Computed values

1. La2Zn2SiGe [C2/m]: DFT-PBEsol computed VBM–CBM gap 0.00 eV